## amorphous SiO₂ with a methylated surface, used as a model of SiOCH, having 2.8 Si-CH₃ and 1.4 OH per square nanometer, butanoic acid adsorbed, lateral cell area 1.45 nm², under 10 Pa of gas
transition-state theory on rev-vdW-DF2//r²SCAN+rVV10 results
remark: not checked against measurements; one patch of a glass that a learned potential made; the slab may have a lower form
log10 θeq of the intact molecule at 250 °C, neglecting reactions: -5.7